{"compound": "a-InZnO (In:Zn = 1:3)", "system": "O atom (bonded to 1 In and 3 Zn; 3.76 Å from the defect) at an O vacancy (charge +2; the missing O was bonded to 2 In and 2 Zn; nearest metals Zn at 1.8 Å, Zn at 2.4 Å, In at 2.6 Å, Zn at 2.6 Å and In at 2.7 Å)", "method": "r²SCAN", "remark": "not checked against measurements; a learned potential made the glass; without the cell's charged background, about 0.2 eV higher per unit of positive charge; with the core hole its sign may differ", "O 1s XPS binding energy shift (initial-state approximation) referenced to the mean of all O sites in the defect-free film [eV]": -0.04, "defect-induced initial-state shift in the O 1s binding energy of the same atom [eV]": -0.15}
{"compound": "SiBr4 adsorbed on bare RuAl(110)", "system": "coverage 1.00 per nm², intact", "method": "vdW-DF2", "remark": "the same calculation in r2SCAN+rVV10 missed its lab check; at best metastable, as a reacted form is lower in r2SCAN+rVV10", "adsorption energy (negative if bound) [eV]": -0.69}
{"compound": "ordered Sc0.125Al0.875N", "space_group": "Cm, no. 8", "system": "H_N, ordered alloy, 4b site with 3 Al and 1 Sc nearest neighbors at an average distance of 1.91 Å, under the growth conditions most favorable for the defect, Δμ_H = -0.71 eV and Δμ_N = -3.05 eV relative to the elemental phases", "method": "r2SCAN with HSE06 band edges", "remark": "the host itself is unstable; the chemical potentials are unsure; an unsure finite-size correction; not checked against measurements", "E_f(q = -3, EF = E_VBM) [eV]": 17.65}
{"compound": "reactant complex of the gas-phase ligand exchange Si(CH3)3(N(CH3)2) + BH3 → SiH(CH3)2(N(CH3)2) + BH2CH3", "system": "singlet state", "method": "PBE0-D3(BJ)//ωB97X-D3(BJ)", "remark": "not checked against measurements", "H(298 K) − ΣH(free reactants, 298 K) [kJ/mol]": -147.0}
{"compound": "Mo((CH3)3CNH)(NH) adsorbed on Mo/N-terminated β-Mo2N(001)", "method": "rev-vdW-DF2", "shortest Mo-Mo bond length at the adsorbate/surface interface [Å]": 2.61, "d_min(N–Mo), adsorbate N to surface Mo [Å]": 2.07, "longest C-C bond length in the adsorbate [Å]": 1.54, "longest Mo-N bond length in the adsorbate [Å]": 2.11, "internal C-N bond length of the adsorbate [Å]": 1.50}
{"compound": "dissociation of adsorbed N2 into 2 adsorbed N atoms on Mo(110) at a B precoverage of 23.2 nm⁻²", "system": "in-plane cell area 1.12 nm²", "method": "optB88-vdW//rev-vdW-DF2", "remark": "the same calculation in rev-vdW-DF2 missed its lab check on clean surfaces' barriers", "ETS − EIS, with the adsorbed reactant as initial state [eV]": 0.16, "transition-state energy relative to the separately adsorbed products [eV]": 2.42, "apparent activation energy relative to the gas-phase reactant [eV]": -0.42, "TS energy shift, covered minus clean surface, gas-referenced [eV]": 0.51}
{"compound": "HfO2 doped with 6.25% Mo (cation-site basis) in the polar orthorhombic Pca2_1 phase, with 3.12% cation vacancies (cation-site basis) as charge compensation", "system": "fully relaxed at zero stress, one Hf29Mo2O64 special quasirandom structure, uniform switching path that exchanges the polar and spacer layers", "method": "r²SCAN", "remark": "not checked against measurements", "ΔE(reversed − initial), same dopant site occupancy [meV per formula unit]": 8.6, "spontaneous polarization Ps (half the switched charge along c) [μC/cm2]": 53.3}
{"compound": "AlN(0001) with a mixed 3:1 NH2:NH3 termination, one group on every top Al atom", "system": "reaction RuCpEt(CO)2 → Ru(C5H5)Et(CO)* + CO (RuCpEt(CO)2 = dicarbonyl(cyclopentadienyl)(ethyl)ruthenium), A = 1.00 nm² per cell", "method": "r2SCAN+rVV10", "remark": "this method missed its lab check on barriers; a lower path may exist; the polar slab has an unscreened field", "activation barrier relative to the adsorbed state [eV]": 2.24, "apparent activation energy relative to the separated reactants [eV]": 1.59}
{"compound": "Si2N2O", "space_group": "Cmc2_1, no. 36", "system": "Fe_Si, charge -1, spin 5/2, about C1 symmetry, nucleus: N with 2 Si at 1.67 to 1.68 Å and 1 Fe at 1.91 Å, 1.91 Å from the atom with the most spin", "method": "HSE", "¹⁴N HFC principal value Aii (lowest in magnitude) [MHz]": 3.95, "¹⁴N principal hyperfine coupling constant (middle by magnitude) [MHz]": 5.59, "¹⁴N HFC tensor principal value of greatest magnitude [MHz]": 7.32, "core-polarization contribution to the ¹⁴N isotropic hyperfine coupling constant [MHz]": -1.46}
{"compound": "amorphous phase of In-Ga-Zn-O with 1:3:6 cation stoichiometry", "system": "Ga atom (with a share of the trapped electrons; neighbours O at 1.89, 1.92 and 1.97 Å; nearest metal Ga at 2.41 Å; 1.69 Å from the defect) at an O vacancy holding one H (charge -1; as H on metal; the missing O was bonded to 1 In, 2 Ga and 1 Zn; nearest metals Ga at 1.7 Å, Ga at 1.7 Å, Zn at 1.9 Å, In at 2.6 Å and Ga at 3.2 Å)", "method": "r²SCAN", "remark": "a learned potential made the glass; metals trap two of the electrons, and in HSE06 such forms are almost never as stable as charge +1", "sphere-projected s population difference for the same atom (defective minus defect-free)": 0.12}
{"compound": "beta-Si3N4", "system": "Ag_Si, M_tot = 3 μ_B at q = 0, M_tot = 2 μ_B at q = -1", "method": "HSE", "remark": "such barriers missed their lab check, and real ones can be far lower", "Marcus hole-capture barrier, q = -1 [eV]": 0.05}
{"compound": "Ta(110)-supported Pd3 cluster", "system": "most stable configuration found, no reaction with the surface", "method": "RPBE", "remark": "the same calculation in r2SCAN+rVV10 missed its lab check", "energy gain per atom on clustering of isolated adatoms (positive if clustering is favourable) [eV]": -0.02, "dissociation energy for loss of one atom as an isolated adatom [eV]": 0.00, "Eb = (E_slab + n E_atom − E_cluster/slab)/n [eV]": 4.35}
{"compound": "RhSi", "space_group": "Pnma", "system": "interstitial B, another low site, B next to 3 Rh and 4 Si, 1.66 Å from the nearest ideal Rh site", "method": "PBEsol on rescaled r2SCAN geometries", "remark": "not checked against measurements", "E − E_ref (no ZPE, ref. = most stable site in r2SCAN, with B adjacent to 4 Si + 5 Rh) [eV]": 0.24}
{"compound": "otherwise H-covered Si(001) with a (2×1) reconstruction", "system": "reaction Si2H6(g) → SiH3* + SiH3* (dissociative adsorption; SiH3 goes to the P atom and SiH3 to the Si atom) at the two atoms of one dimer (bare Si and bare P), A = 2.36 nm² per surface cell", "method": "HSE06-D3(BJ)//r2SCAN+rVV10 with a ωB97M-V cluster correction", "remark": "not checked against measurements", "adsorption energy before reaction (negative if bound) [eV]": -0.56}
{"compound": "amorphous phase of In-Ga-Zn-O with 3:1:1 cation stoichiometry", "system": "O atom (bonded to 2 In and 1 Ga; 2.85 Å from the defect) at interstitial H (charge +1; as a hydroxyl; nearest metals In at 2.5 Å, Zn at 2.6 Å, In at 2.8 Å, In at 2.8 Å and Zn at 2.8 Å)", "method": "HSE06 on r2SCAN geometries", "remark": "such values missed their lab check; a learned potential made the glass; includes a lasting rearrangement of the glass", "C_Q (e²qQ/h) of ¹⁷O [MHz]": 2.77}
{"compound": "gas-phase reaction Hf(CH3)2Cp2 + cyclo[OSiH2OSiH2OSiH2] → Hf(OSiH2OSiH2OSiH2CH3)(CH3)Cp2", "system": "second reactant: a molecular model of a siloxane ring of three Si; surface modeled: silica", "method": "ωB97M-V//ωB97X-D3(BJ)", "ratio of the Eckart tunneling-corrected to the uncorrected rate constant for the highest TS at 100 °C": 1, "ratio of the Eckart tunneling-corrected to the uncorrected rate constant for the highest TS at 200 °C": 1, "ratio of the Eckart tunneling-corrected to the uncorrected rate constant for the highest TS at 300 °C": 1, "ratio of the Eckart tunneling-corrected to the uncorrected rate constant for the highest TS at 400 °C": 1}
{"compound": "am-SiO2 with a surface OH concentration of 4.1 per nm²", "system": "P atom (in a molecule with no bond to the surface; bonded to 3 O and C) of intact adsorbed BuPO3H2, θ = 0.69 nm⁻²", "method": "PBEsol ΔSCF on r2SCAN+rVV10 geometries", "remark": "its lab check passed, but had no case like this; one small patch, and a learned potential made the glass; the surface is metastable, as it has a lower form", "P 2p3/2 binding energy (referenced to the vacuum level of the adsorbate-free surface, calibrated to one measured line) [eV]": 139.13}
{"compound": "Pt(CH2)(CH3)/PtSi(011), Si-terminated, axes b < a < c", "method": "rev-vdW-DF2", "d_min(Pt–Si), adsorbate Pt to surface Si [Å]": 2.22, "shortest Pt-Pt bond length at the adsorbate/surface interface [Å]": 2.90, "d_min(C–Si), adsorbate C to surface Si [Å]": 1.82, "longest Pt-C bond length in the adsorbate [Å]": 2.17, "longest C-H bond length in the adsorbate [Å]": 1.11}
{"compound": "isolated system of two neutral hafnium atoms", "system": "lowest state found, classical two-body scattering using the repulsive portion of V(R), COM collision energy", "method": "scalar-relativistic ωB97M-V", "remark": "not checked against measurements", "transport cross-section σtr at E = 100 eV [Å²]": 5.07, "transport cross-section σtr at E = 300 eV [Å²]": 3.40, "transport cross-section σtr at E = 1000 eV [Å²]": 2.07, "transport cross-section σtr at E = 3000 eV [Å²]": 1.23}
{"compound": "N_O defect in a-In-Ga-Zn-O with a cation ratio of In:Ga:Zn = 4:1:1", "system": "original local environment of the O site: 1 Ga at 1.98 Å, 1 Zn at 2.05 Å, 2 In at 2.11 and 2.21 Å", "method": "HSE06 (relaxed in HSE06)", "remark": "a learned potential made the glass; not checked against measurements, and a related check on crystals missed; the RPA puts such levels lower in energy; one site in one model; may include the glass's own relaxation; includes a lasting rearrangement of the glass", "(1−/1+) transition level below the conduction band [eV]": 0.55}
{"compound": "bare TiN(100) vs. amorphous SiO2 (4.1 OH nm⁻²)", "system": "initial uptake of MoCl5 after the inhibitor 3-hexyne (100 Pa; a full layer wherever it stays), 10 Pa precursor partial pressure", "method": "transition-state theory on optB88-vdW//r2SCAN+rVV10 (no better than guessing on published processes)", "remark": "r2SCAN+rVV10 missed its lab check on sticking probabilities; first steps on ideal surfaces, not a film's selectivity; one patch of a glass that a learned potential made; the slab has a lower form; this approach missed its lab check on selectivity; uptake on SiO2 may be too low; uptake on TiN(100) is rough", "log10(rate on TiN(100) / rate on SiO2) at 250 °C": 0.0}
{"compound": "bixbyite In2O3", "space_group": "Ia-3, no. 206", "system": "Be_In, indium site having 6 oxygen neighbours, mean distance 2.19 Å, excess of spin-up over spin-down worth 2 μB at charge +1 and 1 μB at charge 0", "method": "r²SCAN", "remark": "the same atoms are lower as another defect", "total mass-weighted distortion ΔQ (+1/0) [amu^½ Å]": 2.43, "largest atomic displacement between the +1 and 0 charge states [Å]": 0.14}
{"compound": "freestanding (100)-oriented HfO2 thin film 6 cation layers thick, cut from the ferroelectric orthorhombic Pca2_1 phase", "system": "top and bottom surfaces each with 3 adsorbed H2O per 25 Å² cell, polar direction c", "method": "PBEsol on r2SCAN+rVV10 geometries", "remark": "not checked against measurements; some molecules are loosely bound and turn easily; sensitive to the arrangement of H", "abs. face-to-face vacuum-level offset [eV]": 0.03}
{"compound": "isolated neutral As–Cs diatomic system", "system": "pair energy minus the sum of the isolated-atom energies, lowest state found", "method": "scalar-relativistic r2SCAN", "remark": "not checked against measurements", "interaction energy ΔE_int at 1.3 Å [eV]": 68.20, "interaction energy ΔE_int at 1.4 Å [eV]": 46.62, "interaction energy ΔE_int at 1.5 Å [eV]": 31.65, "interaction energy ΔE_int at 1.6 Å [eV]": 21.30, "interaction energy ΔE_int at 1.8 Å [eV]": 9.363, "interaction energy ΔE_int at 2 Å [eV]": 3.875}
{"compound": "CCHCHCC(a) → CHCHCC(a) + C(a), CoAl(110), Al/Co termination", "method": "harmonic transition-state theory on r2SCAN+rVV10//rev-vdW-DF2", "remark": "the same calculation in rev-vdW-DF2 missed its lab check on barriers; the slab's lower magnetic state isn't used", "log10 kf(200 °C) in s⁻¹": -4.2, "log10 kf(300 °C) in s⁻¹": -1.3, "log10 kf(400 °C) in s⁻¹": 0.7, "lg(k_rev/s⁻¹) at 300 °C, site-normalised, unit coverages": 3.9}
{"compound": "gas-phase reaction TaF5(py) → TaF5 + pyridine", "system": "py: pyridine", "method": "PBE0-D3(BJ)", "remark": "not checked against measurements", "bond strength as the dissociation enthalpy at T = 298 K [kJ/mol]": 131.7, "reaction entropy ΔSr (298 K, 1 bar) [J/(mol K)]": 164}
{"compound": "AlMe2Cl adsorbed on Ru(0001), with a full layer of H in fcc hollows", "system": "coverage 0.99 per nm², intact", "method": "vdW-DF2", "remark": "not checked against measurements; counts from the monomer, though the vapour can be largely dimers", "adsorption energy (negative if bound) [eV]": -0.46}
{"compound": "gas-phase reaction VBr2 → VBr + Br", "method": "a collision-limit estimate on CCSD(T)//PBE0-D3(BJ)", "remark": "not checked against measurements; the program warned about an electronic state; a large T1 diagnostic", "log10(k∞,max/s⁻¹) at 200 °C": -28.5, "log10(k∞,max/s⁻¹) at 300 °C": -20.6, "log10(k∞,max/s⁻¹) at 400 °C": -15.1}
{"compound": "CH2NH2 adsorbed on Ru/Si-terminated CsCl-type RuSi(110)", "method": "r2SCAN+rVV10//rev-vdW-DF2", "remark": "the same calculation in rev-vdW-DF2 missed its lab check", "ΔEf (vs. CH4(g), NH3(g), H2(g)) [eV]": 0.74}
{"compound": "T-phase (P42/nmc) ZrO2 (001) film with 6 layers of metal ions and vacuum on both sides", "system": "indexed with a = 3.6 Å, b = 3.6 Å, c = 5.2 Å, coverage of 1 H2O per 26 Å² on each surface", "method": "PBEsol on r2SCAN+rVV10 geometries", "remark": "not checked against measurements; the film left that phase as it relaxed, and what it became depends on the search; sensitive to the arrangement of H", "abs. face-to-face vacuum-level offset [eV]": 0.00}
{"compound": "CH3C adsorbed on Al/Ir-terminated IrAl(110)", "method": "RPBE//rev-vdW-DF2", "remark": "the same calculation in rev-vdW-DF2 missed its lab check", "formation energy referenced to gas-phase CH4 and H2 [eV]": 2.22}
{"compound": "C", "space_group": "Fd-3m", "system": "Al on C's site next to O on C's site, in its lowest form at each charge", "method": "HSE", "change in defect formation energy at -1.5% volumetric strain under hydrostatic deformation, charge state 0 [meV]": 513, "change in defect formation energy at +1.5% volumetric strain under hydrostatic deformation, charge state 0 [meV]": -504, "change in defect formation energy at -2% biaxial strain in the (001) plane, most favorable orientation, charge state 0 [meV]": 905, "change in defect formation energy at +2% biaxial strain in the (001) plane, most favorable orientation, charge state 0 [meV]": -1329, "E_form(ε = -1%) − E_form(ε = 0), uniaxial σ ∥ [110], q = 0, lowest-energy orientation [meV]": 217, "E_form(ε = +1%) − E_form(ε = 0), uniaxial σ ∥ [110], q = 0, lowest-energy orientation [meV]": -428}